First-principles data

Within r²SCAN+rVV10, C$_{15}$H$_{16}$N$_{2}$O$_{5}$ [P2$_{1}$] is found to have a mean Bader charge on carbon atoms of 0.17 e, a mean Bader charge on hydrogen atoms of 0.19 e, a mean Bader charge on oxygen atoms of -0.96 e and a mean Bader charge on nitrogen atoms of -0.42 e.
Within r²SCAN, Al$_{2}$Cu$_{3}$Pd$_{3}$ [Pmmm] is found to have a bare intraband plasma frequency ħω_p of 5.31 eV, a minimum unscreened plasma energy over polarizations of 4.30 eV, a lowest plasmon energy of 14.00 eV, a LSPR quality factor −ε′/ε″ (λ = 633 nm) of 0.53, a solar absorptance of an opaque sample of 33 % and a visible transmittance T$_{vis}$ at a film thickness of 10 nm of 28 %.
Sn$_{4}$NiBa$_{3}$ [Pmmn] was studied in r²SCAN, where its atomic volume equals 33.0 A^3/atom.
Within r²SCAN+U, Rb2NaCeF6 [I4/m] is found to have an electric field gradient V$_{zz}$ at Rb of -3.70 ×10²¹ V/m², an electric field gradient asymmetry η at the rubidium nucleus of 0.00, a magnitude of C$_{Q}$(Rb) of 12.0 MHz, a highest-frequency Rb NQR line of 5.98 MHz, an electric field gradient V$_{zz}$ at Na of 0.118 ×10²¹ V/m² and an electric field gradient asymmetry η at the sodium nucleus of 0.00.
Within r²SCAN, IrRhTi$_{2}$ [Fm$\bar{3}$m] is found to have a 450 nm reflectance of 47 %, a 550 nm reflectance of 44 %, a 633 nm reflectance of 39 % and a 650 nm reflectance of 39 %.
Within r²SCAN+U, ZnNi2O3(O2) [C2/m] is found to have a maximum spin moment within an atomic sphere of 1.42 μ_B.
Within r²SCAN+rVV10, Np$_{3}$LaNa$_{4}$Se$_{8}$ [R$\bar{3}$m] is found to have a formation energy from the elements of -1.80 eV atom⁻¹.
CaPdBi2 [Cmcm] was studied in r²SCAN+rVV10, where its Ca-3d N(E$_{F}$) per eV per Ca atom equals 0.28, its Pd-4d N(E$_{F}$) per eV per Pd atom equals 0.29, its Bi-6s N(E$_{F}$) per eV per Bi atom equals 0.053 and its Bi-6p N(E$_{F}$) per eV per Bi atom equals 0.50.
osmium(IV) chloride (OsCl$_{4}$) [Cmmm] was studied in r²SCAN+rVV10, where its mean Bader charge on osmium atoms equals 1.48 e and its mean Bader charge on chlorine atoms equals -0.37 e.
GeVS$_{2}$ [P6$_{3}$/mmc] was studied in r²SCAN, where its 450 nm reflectance equals 55 %, its 550 nm reflectance equals 54 %, its 633 nm reflectance equals 47 % and its 650 nm reflectance equals 48 %.
CuGaICl3 [P1] was studied in r²SCAN+rVV10, where its d$_{NN}$(Ga–Cl) equals 2.21 Å, its d$_{NN}$(Cu–Cl) equals 2.32 Å and its d$_{NN}$(Ga–I) equals 2.53 Å.
Within r²SCAN, TiPd2 [Immm] is found to have a Bader volume averaged over Ti sites of 9.6 Å^3 and a Bader volume averaged over Pd sites of 18.0 Å^3.
Within r²SCAN+U+rVV10, Tl2FeSbF6 [P21/m] is found to have a magnitude of C$_{Q}$(Sb) of 822 MHz and a highest-frequency Sb NQR line of 247 MHz.
Within r²SCAN+U, MnCuSbO$_{6}$ [P4$_{2}$nm] is found to have a magnetic moment per atom of 0.00 Bohr magnetons per atom.
Pd$_{5}$Na$_{3}$F$_{12}$ [C2/m] was studied in r²SCAN, where its mean Bader charge on sodium atoms equals 0.91 e, its mean Bader charge on palladium atoms equals 1.10 e and its mean Bader charge on fluorine atoms equals -0.68 e.
Li6HgSn [R-3m] was studied in r²SCAN, where its bare intraband plasma frequency ħω_p equals 5.01 eV, its minimum unscreened plasma energy over polarizations equals 4.34 eV, its lowest plasmon energy equals 2.67 eV, its transparency bandwidth above the plasmon resonance equals 0.00 eV, its LSPR quality factor −ε′/ε″ (λ = 633 nm) equals 1.2 and its solar absorptance of an opaque sample equals 33 %.